Simulation summary

compound	space group	method	remark	mixing enthalpy with respect to C2/m Sc$_{3}$Al$_{3}$N$_{2}$O$_{6}$ and C2/m Sc$_{3}$Al$_{3}$P$_{2}$O$_{6}$ [meV/atom]
Sc$_{3}$Al$_{3}$PNO$_{6}$	Cm	r2SCAN+D3(BJ)-ATM	doubtful: the cell and its end members may not have kept one structure	29.57